[DFT-r2SCAN] NiSc in No. 221, (110) surface plane, 17.7 Å film: average nearest-neighbor distance ⟨dNN⟩ = 2.652 Å, z_max − z_min of the slab's atomic positions = 15.67 Å, shortest interatomic distance d_min = 2.529 Å